First-principles data

With ωB97X-D3(BJ), we obtain for gaseous Ge(NH2)⁺ (singlet, cation of: amidogermanium) a stockholder (Hirshfeld) charge on Ge of 0.88 e and a Hirshfeld charge on the NH2 ligand of 0.12 e.
With ωB97X-D3(BJ), we obtain for gaseous GeCl4(NHMe2) (name: tetrachloro(dimethylamine)germanium) a stockholder (Hirshfeld) charge on Ge of 0.41 e, a least positive Hirshfeld charge at a single Cl center of -0.21 e, a most positive stockholder (Hirshfeld) charge of any Cl atom of -0.14 e and a Hirshfeld charge on the dimethylamine ligand of 0.23 e.
With ωB97X-D3(BJ), we obtain for gaseous GeMe3(CF3)⁺ (doublet, cation of: trimethyl(trifluoromethyl)germane) a stockholder (Hirshfeld) charge on Ge of 0.55 e, a stockholder (Hirshfeld) charge on each methyl ligand of 0.05 e, a net charge on the trifluoromethyl ligand from Hirshfeld population analysis of 0.28 e, a Hirshfeld ρ_s(Ge) of 0.14, a Hirshfeld spin population on each methyl ligand of 0.03 and a CF3 Hirshfeld spin population of 0.78.
Calculations on gaseous GeH2(NCMe) (name: (acetonitrile)dihydridogermanium) with ωB97X-D3(BJ) yield a stockholder (Hirshfeld) charge on Ge of 0.00 e, a Hirshfeld net atomic charge of each hydrogen atom bonded only to the central germanium atom of -0.12 e and a Hirshfeld charge on the acetonitrile ligand of 0.24 e.
With ωB97X-D3(BJ), we obtain for gaseous GeH2(vinyl)⁺ (singlet, cation of: dihydrido(vinyl)germanium) a stockholder (Hirshfeld) charge on Ge of 0.73 e, a Hirshfeld net atomic charge of each hydrogen atom bonded only to the central germanium atom of 0.03 e and a Hirshfeld charge on the vinyl group of 0.21 e.
Calculations on gaseous GeEt3Cl⁺ (doublet, cation of: chlorotriethylgermane) with ωB97X-D3(BJ) yield a stockholder (Hirshfeld) charge on Ge of 0.51 e, a least positive Hirshfeld charge on one ethyl ligand of 0.10 e, a most positive Hirshfeld charge on one ethyl ligand of 0.36 e, a stockholder (Hirshfeld) charge on Cl of -0.06 e, a Hirshfeld ρ_s(Ge) of 0.17 and a lowest Hirshfeld spin population on one ethyl ligand of 0.06.
With ωB97X-D3(BJ), we obtain for gaseous GeH2(OH)2⁺ (doublet, cation of: dihydroxygermane) a stockholder (Hirshfeld) charge on Ge of 0.69 e, a Hirshfeld net atomic charge of each hydrogen atom bonded only to the central germanium atom of 0.03 e, a Hirshfeld charge per hydroxo ligand of 0.12 e, a Hirshfeld ρ_s(Ge) of 0.00, a Hirshfeld spin on each terminal H bound directly to the central Ge of 0 and a ρ_spin per OH ligand (Hirshfeld) of 0.50.
With ωB97X-D3(BJ), we obtain for gaseous GeMe3(OSiMe3)⁺ (doublet, cation of: trimethyl(trimethylsiloxy)germane) a stockholder (Hirshfeld) charge on Ge of 0.51 e, a stockholder (Hirshfeld) charge on each methyl ligand of -0.03 e, a Hirshfeld charge on the trimethylsiloxo ligand of 0.56 e, a Hirshfeld ρ_s(Ge) of 0.00, a Hirshfeld spin population on each methyl ligand of 0 and a Hirshfeld spin population on the trimethylsiloxo ligand of 0.99.
Calculations on gaseous GeCl(NMe2)2⁻ (singlet, anion of: chlorobis(dimethylamido)germanium) with ωB97X-D3(BJ) yield a stockholder (Hirshfeld) charge on Ge of 0.09 e, a stockholder (Hirshfeld) charge on Cl of -0.39 e, a lowest Hirshfeld charge on a single dimethylamido ligand of -0.36 e and a maximum Hirshfeld group charge q(NMe2) of an individual dimethylamido ligand of -0.34 e.
Calculations on gaseous GeF3(NH2)⁻ (doublet, anion of: aminotrifluorogermane) with ωB97X-D3(BJ) yield a stockholder (Hirshfeld) charge on Ge of 0.29 e, a least positive Hirshfeld charge at a single F center of -0.36 e, a most positive stockholder (Hirshfeld) charge of any F atom of -0.33 e, a Hirshfeld charge on the NH2 ligand of -0.23 e, a Hirshfeld ρ_s(Ge) of 0.64 and a min. Hirshfeld spin on one F atom of 0.04.
With ωB97X-D3(BJ), we obtain for gaseous GeCl2(PH3) (name: dichloro(phosphine)germanium) a stockholder (Hirshfeld) charge on Ge of 0.21 e, a partial charge per Cl atom (Hirshfeld) of -0.24 e and a Hirshfeld fragment charge q(phosphine) of 0.28 e.
Calculations on gaseous GeMe(NH2)⁺ (doublet, cation of: amido(methyl)germanium) with ωB97X-D3(BJ) yield a stockholder (Hirshfeld) charge on Ge of 0.72 e, a methyl ligand Hirshfeld charge q(Me) of 0.17 e, a Hirshfeld charge on the NH2 ligand of 0.11 e, a Hirshfeld ρ_s(Ge) of 0.69, a Hirshfeld spin population ρ_s(CH₃) of 0.24 and a sum of Hirshfeld atomic spin populations over the amido ligand of 0.07.